Simulation summary

Compound  System  Method  Remark  Result
Ge-substituted CoSi₂(111) (Si-terminated, one Si → Ge, site depth 4.5 Å)  -  rev-vdW-DF2  this method missed its lab check on pure metals; the thin clean slab is slightly more stable with its upper planes slid  substitution energy (Ge taken from solid Ge, Si returned to solid Si) 0.70 eV; segregation energy (from the like site 6.1 Å deep, negative if this site is favored) 0.00 eV
silanol-terminated SiO₂ (α-cristobalite, (101) face) with 4.9 single ≡Si–OH sites per nm²  Hf atom (in C3H10HfNO2; bonded to 2 O and N, and to 2 O of the surface) of the adsorbed product of the step O-Hf(NEtMe)2(OH)* + H2O → O-Hf(NEtMe)(OH)2* + HNEtMe (earlier: Hf(NEtMe)4 binds at O-H and loses NEtMe as HNEtMe, then H2O replaces the grafted group's NEtMe with OH, releasing HNEtMe), adsorbed at a surface density of 0.61 × 10¹⁴ per cm²  r2SCAN ΔSCF on r2SCAN+rVV10 geometries  not checked against measurements; the product may have lower forms; less sure for a transition metal in a compound  core-level Hf 4f7/2 binding-energy shift (relative to Hf bonded to 4 N in gaseous Hf(NEtMe)4) 2.03 eV; initial-state part of the Hf 4f7/2 shift (relative to Hf bonded to 4 N in gaseous Hf(NEtMe)4) 2.01 eV; final-state (screening) part of the Hf 4f7/2 shift (relative to Hf bonded to 4 N in gaseous Hf(NEtMe)4) 0.02 eV